Simulation summary

Zr4AlGe in I422 was studied in PET-OMAD-S (machine-learned potential), where its compression modulus equals 97 GPa.
Mn<sub>2</sub>SiMoC<sub>4</sub> in P3m1, trigonal was studied in DFT-HSE06, where its electronic density of states near the Fermi level (within about 0.2 eV) equals 0.200 states/eV per atom, its spin polarization P close to the Fermi level equals 32.62 % and its highest spin moment of any atom equals 3.395 μ_B.
Ga<sub>2</sub>AlB<sub>2</sub>N<sub>5</sub> in Imm2, orthorhombic (pressure: 4 GPa) was studied in DFT-HSE06, where its calculated bandgap equals 4.21 eV.
RhPt4Au4 in I4/mmm was studied in PET-OMat-S (machine-learned potential), where its Debye temperature Θ<sub>D</sub> from the average sound velocity equals 197.8 K.
Within HSE12s, LaZrGe in Fmmm is found to have an average volume per atom of 25.7 Å^3/atom.
AlVO<sub>4</sub> in C2/m, monoclinic was studied in M05-2X, where its calculated bandgap equals 7.26 eV.
Within vdW-DF, GeSiO<sub>4</sub> in Cmmm, orthorhombic is found to have a calculated direct gap E<sub>g</sub>,dir of 2.141 eV.
Within SG4, CaZnSi in Cmcm, orthorhombic is found to have an electronic density of states near the Fermi level (within about 0.4 eV) of 0.260 states/eV per atom.
SrGeV<sub>2</sub>O<sub>8</sub> in P-3, trigonal was studied in DFT-r2SCAN, where its formation energy per atom equals -2.55 eV per atom.
ScNb<sub>2</sub>Al in P4/mmm, tetragonal was studied in PET-OMat-S (machine-learned potential), where its lowest zone-center optical phonon frequency (negative if imaginary) equals 153.2 cm-1.
In<sub>3</sub>P<sub>2</sub>As in P-3m1, trigonal (uniaxially strained by -0.5% along [0001]) was studied in DFT-r2SCAN, where its bulk resistivity at room temperature equals 43.7 uOhm cm.
Within DFT-HSE06, CsAgI<sub>2</sub> in P4/nmm, tetragonal is found to have a lowest zone-center optical phonon frequency (negative if imaginary) of 18.26 cm-1.